Simulation summary

With r²SCAN, we obtain for In3Ga2Sn3 [P-1] a hyperbolic bandwidth of 0.00 eV and an average interband dielectric loss factor ε″ over the 800–2500 nm band of 88.
Calculations on ScHfNi₂Sb₂ [I4̄2d] with r²SCAN yield a hyperbolic bandwidth of 0.00 eV and an average interband dielectric loss factor ε″ over the 800–2500 nm band of 1.6.
With r2SCAN+rVV10, we obtain for In₃Te [Pmmn] a hyperbolic bandwidth of 0.00 eV and an average interband dielectric loss factor ε″ over the 800–2500 nm band of 61.
With r²SCAN, we obtain for Rh₅Zn₄Sn [P4/mmm] a hyperbolic bandwidth of 0.00 eV and an average interband dielectric loss factor ε″ over the 800–2500 nm band of 26.
With r²SCAN, we obtain for Ca₃Au₂Zn₃ [Cmcm] a hyperbolic bandwidth of 0.00 eV and an average interband dielectric loss factor ε″ over the 800–2500 nm band of 47.
With r²SCAN, we obtain for YbCuPb [P6₃/mmc] a hyperbolic bandwidth of 0.00 eV and an average interband dielectric loss factor ε″ over the 800–2500 nm band of 27.
Calculations on Sc2Cu2Ga [Immm] with r²SCAN yield a hyperbolic bandwidth of 0.00 eV and an average interband dielectric loss factor ε″ over the 800–2500 nm band of 40.
With r²SCAN, we obtain for CaRh₅P₂ [Immm] a hyperbolic bandwidth of 0.00 eV and an average interband dielectric loss factor ε″ over the 800–2500 nm band of 42.
With r2SCAN+rVV10, we obtain for Sb [Pmma] a hyperbolic bandwidth of 0.00 eV and an average interband dielectric loss factor ε″ over the 800–2500 nm band of 70.
With r²SCAN, we obtain for ZrPt₄Al₃ [R3̄m] a hyperbolic bandwidth of 0.00 eV and an average interband dielectric loss factor ε″ over the 800–2500 nm band of 41.
With r²SCAN, we obtain for Y₃Mg₄Cu₄ [Immm] a hyperbolic bandwidth of 0.00 eV and an average interband dielectric loss factor ε″ over the 800–2500 nm band of 41.
Calculations on Sr₂AuGa₄Ge₃ [P4̄m2] with r²SCAN yield a hyperbolic bandwidth of 0.10 eV and an average interband dielectric loss factor ε″ over the 800–2500 nm band of 30.